Within r2SCAN, As substituting for S in MoSTe (P-3m1) (under -0.8% of biaxial strain in the (0001) plane (on the ordered crystal's own axes), 1 in 8) (remark: doubtful: it includes the strain energy of another functional's geometry) is found to have a ΔE_sub of 1.7 eV.